Computed values

Q: What does r2SCAN give for SnCrAgSe₂S₂ (space group No. 44) (at 300 K)?
A: The frequency below which heat is carried (50%) is 31 cm-1 and the frequency below which heat is carried (90%) is 93 cm-1.

Task: estimate the r2SCAN result for L12 Ir₃Ti (space group No. 221) (at 300 K).
Answer: frequency below which heat is carried (50%) 85 cm-1 and frequency below which heat is carried (90%) 152 cm-1

Task: estimate the r2SCAN result for Mg₂Te₃O₈ (space group No. 15) (at 300 K).
Answer: frequency below which heat is carried (50%) 46 cm-1 and frequency below which heat is carried (90%) 193 cm-1

Q: What does r2SCAN give for Cu₂LiSbS₄ (space group No. 121) (at 300 K)?
A: The frequency below which heat is carried (50%) is 33 cm-1 and the frequency below which heat is carried (90%) is 61 cm-1.

Q: What does r2SCAN give for NaP4N7 (space group C2/c) (at 300 K)?
A: The frequency below which heat is carried (50%) is 95 cm-1 and the frequency below which heat is carried (90%) is 307 cm-1.

Q: What does r2SCAN give for K2Ge(IO3)6 (space group R-3) (at 300 K)?
A: The frequency below which heat is carried (50%) is 38 cm-1 and the frequency below which heat is carried (90%) is 160 cm-1.

Q: What does r2SCAN give for TaTi₇N₈ (space group No. 225) (at 600 K)?
A: The frequency below which heat is carried (50%) is 108 cm-1 and the frequency below which heat is carried (90%) is 218 cm-1.

Task: estimate the r2SCAN+U result for VAl₄O₇ (space group No. 63) (at 600 K).
Answer: frequency below which heat is carried (50%) 88 cm-1 and frequency below which heat is carried (90%) 358 cm-1

Task: estimate the r2SCAN result for double perovskite NbInSr₂O₆ (space group No. 14) (at 300 K).
Answer: frequency below which heat is carried (50%) 63 cm-1 and frequency below which heat is carried (90%) 205 cm-1

Q: What does r2SCAN give for HfCu₂Te₃ (space group No. 12) (at 300 K)?
A: The frequency below which heat is carried (50%) is 27 cm-1 and the frequency below which heat is carried (90%) is 61 cm-1.

Task: estimate the r2SCAN+U result for Er2Mn2O7 (space group Fd-3m) (at 600 K).
Answer: frequency below which heat is carried (50%) 64 cm-1 and frequency below which heat is carried (90%) 339 cm-1

Task: estimate the r2SCAN+U result for VAlCa₂O₅ (space group No. 8) (at 300 K).
Answer: frequency below which heat is carried (50%) 79 cm-1 and frequency below which heat is carried (90%) 401 cm-1